DFT results

* Y3Pt (Pnma), no spin: r2SCAN mean atomic volume 28 Å³ per atom